Calculated properties

formula	symmetry	theory	result
BaCu$_4$Ge$_2$	Cmmm	r2SCAN meta-GGA	states at the Fermi level per eV per atom of its element (Ba 5d) 0.40; states at the Fermi level per eV per atom of its element (Cu 3d) 0.13; states at the Fermi level per eV per atom of its element (Ge 4s) 0.040; states at the Fermi level per eV per atom of its element (Ge 4p) 0.62
Ba$_2$In$_6$Ga$_3$	P-62m	r2SCAN meta-GGA	states at the Fermi level per eV per atom of its element (Ba 5d) 0.56; states at the Fermi level per eV per atom of its element (In 5s) 0.10; states at the Fermi level per eV per atom of its element (In 5p) 0.29; states at the Fermi level per eV per atom of its element (Ga 4s) 0.082; states at the Fermi level per eV per atom of its element (Ga 4p) 0.18
Hf$_2$ZrNiPd$_3$As$_4$	Pm	r2SCAN meta-GGA	states at the Fermi level per eV per atom of its element (Hf 5d) 0.16; states at the Fermi level per eV per atom of its element (Zr 4d) 0.23; states at the Fermi level per eV per atom of its element (Ni 3d) 0.13; states at the Fermi level per eV per atom of its element (Pd 4d) 0.060; states at the Fermi level per eV per atom of its element (As 4s) 0.004; states at the Fermi level per eV per atom of its element (As 4p) 0.056
Ba$_2$LaGeSe$_5$	Cmc2$_1$	r2SCAN+rVV10	states at the Fermi level per eV per atom of its element (Ba 5d) 0.007; states at the Fermi level per eV per atom of its element (La 5d) 0.014; states at the Fermi level per eV per atom of its element (La 4f) 0.002; states at the Fermi level per eV per atom of its element (Ge 4s) 0.10; states at the Fermi level per eV per atom of its element (Ge 4p) 0.061; states at the Fermi level per eV per atom of its element (Se 4p) 0.036
YNi$_4$P$_2$	P4$_2$/mnm	r2SCAN meta-GGA	states at the Fermi level per eV per atom of its element (Y 4d) 0.52; states at the Fermi level per eV per atom of its element (Ni 3d) 0.87; states at the Fermi level per eV per atom of its element (P 3p) 0.39
Dy$_2$Pd$_2$Cd	P4/mbm	r2SCAN meta-GGA	states at the Fermi level per eV per atom of its element (Dy 5d) 1.07; states at the Fermi level per eV per atom of its element (Pd 4d) 0.12; states at the Fermi level per eV per atom of its element (Cd 4d) 0.009
TaFe2Ir	P4/mmm	r2SCAN meta-GGA	states at the Fermi level per eV per atom of its element (Ta 5d) 0.43; states at the Fermi level per eV per atom of its element (Fe 3d) 0.71; states at the Fermi level per eV per atom of its element (Ir 5d) 0.28
Ag$_6$GeF$_{12}$	R-3	r2SCAN meta-GGA	states at the Fermi level per eV per atom of its element (Ag 4d) 0.87; states at the Fermi level per eV per atom of its element (Ge 4s) 0.006; states at the Fermi level per eV per atom of its element (Ge 4p) 0.007; states at the Fermi level per eV per atom of its element (F 2p) 0.18
Pt$_5$Cu	Cmmm	r2SCAN meta-GGA	states at the Fermi level per eV per atom of its element (Pt 5d) 0.93; states at the Fermi level per eV per atom of its element (Cu 3d) 0.30
Rb$_2$CaCu$_3$F$_{12}$	C2/m	r2SCAN meta-GGA	states at the Fermi level per eV per atom of its element (Ca 3d) 0.002; states at the Fermi level per eV per atom of its element (Cu 3d) 0.86; states at the Fermi level per eV per atom of its element (F 2p) 0.11
CsGa$_2$Bi$_2$	I4/mmm	r2SCAN+rVV10	states at the Fermi level per eV per atom of its element (Ga 4s) 0.12; states at the Fermi level per eV per atom of its element (Ga 4p) 0.091; states at the Fermi level per eV per atom of its element (Bi 6s) 0.005; states at the Fermi level per eV per atom of its element (Bi 6p) 0.095
Ni4AlSi	Pmc21	r2SCAN meta-GGA	states at the Fermi level per eV per atom of its element (Ni 3d) 0.38; states at the Fermi level per eV per atom of its element (Al 3p) 0.18; states at the Fermi level per eV per atom of its element (Si 3p) 0.18
CrZn$_2$Ga	P4/mmm	r2SCAN meta-GGA	states at the Fermi level per eV per atom of its element (Cr 3d) 0.51; states at the Fermi level per eV per atom of its element (Zn 3d) 0.009; states at the Fermi level per eV per atom of its element (Ga 4s) 0.013; states at the Fermi level per eV per atom of its element (Ga 4p) 0.23
Sc$_2$CrZrS$_6$	R3	r2SCAN meta-GGA	states at the Fermi level per eV per atom of its element (Sc 3d) 0.23; states at the Fermi level per eV per atom of its element (Cr 3d) 1.12; states at the Fermi level per eV per atom of its element (Zr 4d) 0.66; states at the Fermi level per eV per atom of its element (S 3p) 0.086
MgRh2Ga3	Cmmm	r2SCAN meta-GGA	states at the Fermi level per eV per atom of its element (Rh 4d) 0.33; states at the Fermi level per eV per atom of its element (Ga 4s) 0.023; states at the Fermi level per eV per atom of its element (Ga 4p) 0.28
Bi2Cu2InO4Se2	I4/mmm	r2SCAN+rVV10	states at the Fermi level per eV per atom of its element (Bi 6s) 0.023; states at the Fermi level per eV per atom of its element (Bi 6p) 0.024; states at the Fermi level per eV per atom of its element (Cu 3d) 0.37; states at the Fermi level per eV per atom of its element (In 5s) 0.00; states at the Fermi level per eV per atom of its element (In 5p) 0.001; states at the Fermi level per eV per atom of its element (O 2p) 0.020
Ti$_8$In$_4$CN$_3$	P-3m1	r2SCAN meta-GGA	states at the Fermi level per eV per atom of its element (Ti 3d) 0.94; states at the Fermi level per eV per atom of its element (In 5s) 0.014; states at the Fermi level per eV per atom of its element (In 5p) 0.13; states at the Fermi level per eV per atom of its element (C 2p) 0.023; states at the Fermi level per eV per atom of its element (N 2p) 0.031
BaNiGe$_3$	I4mm	r2SCAN meta-GGA	states at the Fermi level per eV per atom of its element (Ba 5d) 0.18; states at the Fermi level per eV per atom of its element (Ni 3d) 0.45; states at the Fermi level per eV per atom of its element (Ge 4s) 0.042; states at the Fermi level per eV per atom of its element (Ge 4p) 0.30
Ca$_3$Pd$_4$Bi$_2$As$_2$	P-3m1	r2SCAN meta-GGA	states at the Fermi level per eV per atom of its element (Ca 3d) 0.15; states at the Fermi level per eV per atom of its element (Pd 4d) 0.15; states at the Fermi level per eV per atom of its element (Bi 6s) 0.016; states at the Fermi level per eV per atom of its element (Bi 6p) 0.54; states at the Fermi level per eV per atom of its element (As 4s) 0.009; states at the Fermi level per eV per atom of its element (As 4p) 0.22
V$_2$MoPt$_8$	C2/m	r2SCAN meta-GGA	states at the Fermi level per eV per atom of its element (V 3d) 1.28; states at the Fermi level per eV per atom of its element (Mo 4d) 0.96; states at the Fermi level per eV per atom of its element (Pt 5d) 0.44
Mg$_3$NiPt$_2$In$_3$	P-62m	r2SCAN meta-GGA	states at the Fermi level per eV per atom of its element (Ni 3d) 0.35; states at the Fermi level per eV per atom of its element (Pt 5d) 0.16; states at the Fermi level per eV per atom of its element (In 5s) 0.079; states at the Fermi level per eV per atom of its element (In 5p) 0.41
La5IrAu2N	Cmc21	r2SCAN meta-GGA	states at the Fermi level per eV per atom of its element (La 5d) 0.82; states at the Fermi level per eV per atom of its element (La 4f) 0.086; states at the Fermi level per eV per atom of its element (Ir 5d) 0.15; states at the Fermi level per eV per atom of its element (Au 5d) 0.046; states at the Fermi level per eV per atom of its element (N 2p) 0.094
Ba2ZnGe2	C2/m	r2SCAN meta-GGA	states at the Fermi level per eV per atom of its element (Ba 5d) 0.041; states at the Fermi level per eV per atom of its element (Zn 3d) 0.001; states at the Fermi level per eV per atom of its element (Ge 4s) 0.006; states at the Fermi level per eV per atom of its element (Ge 4p) 0.030
Hf$_2$VPtN	P4/mmm	r2SCAN meta-GGA	states at the Fermi level per eV per atom of its element (Hf 5d) 0.21; states at the Fermi level per eV per atom of its element (V 3d) 0.14; states at the Fermi level per eV per atom of its element (Pt 5d) 0.086; states at the Fermi level per eV per atom of its element (N 2p) 0.018